First-principles data

At the RPBE level, the (001) surface of pyrite-type SnO2 in Pa-3 (10.2 Å film) shows an EA of 6.47 eV. In the lab, SnO2 (P42/mnm) shows an electron affinity of 4.8 eV. At the MACE-MPA-0 (machine-learned potential) level, the (101̄0) face of nickeline (NiAs) (12.5 Å thick) shows a surface energy σ of 0.79 J m⁻². According to DFT-PBE, a Pb substitutional on Ga (site 1 of 2) in InGaSb₂ in No. 160 (25% Pb doping) has a unit-cell edge length a of 4.597 Å, a cell length c of 45.83 Å, an average nearest-neighbor distance at the 4-coordinate dopant site of 3.015 Å and a volumetric strain based on volume per atom of 5.048 %. At the DFT-PBEsol level, zinc-blende InP(110) surface in No. 216 (12.5 Å thick) shows a surface energy σ of 0.70 J m⁻². Experiment gives it a surface energy of 0.86 J/m² (single crystal, (110) face, indentation bend fracture). According to optB86b-vdW, a neutral In vacancy in TlInS₂-II (vs. pure elements, 28 atoms/cell) (remark: doubtful: it includes the strain energy of another functional's geometry) has a formation energy of 4.07 eV. According to DFT-PBE, neutral Ti on the Ba site in Ba₂SnTiO₆ in No. 225 (supercell size: 30 atoms) has a mean outward relaxation of the nearest neighbours around the defect of -0.043 Å and a max. displacement of host atoms of 0.611 Å. At the PBEsol+D3(BJ) level, a sheet of Sn3S5Se in Cm (2 layers) shows a hole effective mass (harmonic mean over directions) of 0.430 m0. At the HSE06@PBE level, InGaN₂(100) surface in No. 31 (5.1 Å thick) shows an EA of 4.63 eV. At the DFT-PBE level, TiAs(112̄0) surface in No. 194 (7.3 Å thick) shows a surface energy σ of 1.31 J m⁻². At the DFT (LDA) level, a neutral Bi vacancy in β-Bi₂Pd (palladium-rich, 27 atoms/cell) (remark: doubtful: it includes the strain energy of another functional's geometry) shows a formation energy of 0.65 eV. According to optB88-vdW, Ru₂PtNi in No. 47 has a formation energy from the elements of 0.12 eV/atom. At the DFT (LDA) level, a 2D sheet of CuSnO₂ in No. 99 (1-layer slab) (remark: doubtful) shows a WF of 5.45 eV. According to PET-MAD-S 1.6 (machine-learned potential), the (100) surface of Mg3SSeTe in Imm2 (8.5 Å film) has a surface energy σ of 0.48 J m⁻². According to WC, chalcopyrite BeSiAs₂(110) surface (3.8 Å thick) (remark: doubtful: it includes the strain energy of another functional's geometry) has a surface energy σ of 0.81 J m⁻². At the DFT-PBEsol level, FeCo₂(112̄0) surface in No. 187 (4.9 Å thick) shows a mean nearest-neighbour distance of 2.355 Å, a slab thickness d between the centres of the outermost atoms of 3.733 Å and a separation of the closest pair of atoms of 2.338 Å. At the DFT-PBEsol level, MgZn₄O₅ in No. 8 shows a formation energy from the elements of -1.71 eV/atom. According to LAK, Ge₇C in No. 215 (remark: doubtful: it includes the strain energy of another functional's geometry) has a mixing energy relative to C and Ge in the Fd3̄m structure of 332.0 meV per atom. At the DFT-PBE level, Sn₃SiC₄ in No. 215 shows a max. Γ phonon freq. (computed cell) of 672.7 cm^-1 and a mixing enthalpy with respect to F4̄3m SiC and F4̄3m SnC of 65.94 meV per atom. According to DFT-PBE, a neutral Li vacancy (next to 6 Li, 3 N and 1 O) in Li₁₆Nb₂N₈O in No. 148 (supercell size: 27 atoms) has a maximum local spin moment of 0.154 Bohr magnetons. According to vdW-DF-cx, neutral Ge on the Si site (next to 3 Si and 1 Sn) in Si₃GeSn₂ in No. 156 (vs. pure elements, 24 atoms/cell) (remark: doubtful: it includes the strain energy of another functional's geometry) has a formation energy of -0.10 eV. According to DFT-PBE, a Mg substitutional on Zn in ZnCr₂S₄ in No. 141 (1 in every 4 substituted) has a unit-cell edge length a of 7.123 Å, a cell length c of 10.08 Å, an average nearest-neighbor distance at the 4-coordinate dopant site of 2.423 Å and a volumetric strain based on volume per atom of 1.233 %. At the DFT (LDA) level, a 2D sheet of CdI2-type MgI₂ (layer count 3) shows an ionization energy of 6.44 eV. According to DFT-PBEsol, MgSiAsP in I212121 has an average electron effective mass of 0.34 m0. At the MACE-MPA-0+D3(BJ) (machine-learned potential) level, ZrSnS₄ in No. 74 shows a formation energy from the elements of -1.05 eV/atom. At the DFT-r2SCAN level, ZrHfGeSiO8 in Pmmm shows a volume per atom of 10.8 Å^3/atom. According to PW91, a C substitutional on N in Mg₂SnSiN₄ in No. 82 (1 in every 20 substituted) has a net μ_spin per cell of 0.999 Bohr magnetons and a maximum local spin moment of 0.325 Bohr magnetons. At the DFT (LDA) level, the (001) surface of PbHfO3 in Pnma (8.7 Å film) (remark: doubtful: it includes the strain energy of another functional's geometry) shows a surface energy σ of 1.53 J m⁻². According to DFT-PBE, orthorhombic CaZrO₃(100) surface in No. 62 (5.8 Å thick) has a surface energy σ of 1.05 J m⁻². At the PBE+D3(BJ) level, InAlN₂ in No. 8 shows an average electron effective mass of 0.17 m0. At the DFT-PBE level, HfWN₂(112̄0) surface in No. 187 (7.4 Å thick) shows a density of electronic states g(E) within roughly 0.2 eV on either side of the Fermi level of 0.564 states/eV per atom. According to PET-OMat-S (machine-learned potential), B4N3P in Cm has an incompressibility of 274 GPa. At the DFT-PBE level, neutral Zr on the W site in ZrWC in No. 156 (supercell size: 27 atoms) shows a density of electronic states g(E) within roughly 0.4 eV on either side of the Fermi level of 0.581 states/eV per atom.